According to the study of adsorption in HSE06 (starting from r2SCAN+rVV10's structures), a (0001)-oriented hexagonal GaSr<sub>3</sub>N<sub>3</sub> surface (space group P6<sub>3</sub>/m) has a S adsorption energy (HSE06) of -0.99 eV.

According to the study of adsorption in HSE06 (starting from r2SCAN+rVV10's structures), a (001)-oriented tetragonal Sr<sub>3</sub>BaTe<sub>2</sub>Se<sub>2</sub> surface (space group P4/nmm) has a S adsorption energy (HSE06) of 0.48 eV.

According to the study of adsorption in HSE06 (starting from r2SCAN's structures), the (111) surface of Cu3Ge (space group Pm-3m) has a S adsorption energy (HSE06) of -0.46 eV.

At the the study of adsorption in HSE06 (starting from r2SCAN+rVV10's structures) level, the (001) surface of AgIn3Sb2Te2 (space group P-4m2) shows a S adsorption energy (HSE06) of 0.88 eV.

According to the study of adsorption in HSE06 (starting from r2SCAN+rVV10's structures), a (010)-oriented monoclinic SnCd<sub>2</sub>GeN<sub>4</sub> surface (space group Pc) has a S adsorption energy (HSE06) of -0.43 eV.

According to the study of adsorption in HSE06 (starting from r2SCAN+rVV10's structures), the (01-18) surface of Ba3SrTe2Se2 (space group R-3m) has a S adsorption energy (HSE06) of 0.32 eV.

According to the study of adsorption in HSE06 (starting from r2SCAN's structures), the (110) surface of Cu3As (space group I-43d) has a S adsorption energy (HSE06) of -0.53 eV.